Simulation summary

According to r2SCANh, ThBi<sub>3</sub>Ge<sub>5</sub>BO<sub>18</sub> in P1, no. 1 has a calculated band-gap energy of 4.30 eV. According to HSE, Sc<sub>2</sub>BeTe<sub>4</sub> in Pnma, no. 62 has a calculated band-gap energy of 1.22 eV. At the HSE level, Bi<sub>14</sub>O<sub>24</sub>S in Cm, no. 8 shows a calculated band-gap energy of 4.04 eV. At the HSE level, Mg<sub>3</sub>GeS<sub>4</sub> in Pmmn, no. 59 shows a calculated band-gap energy of 1.97 eV.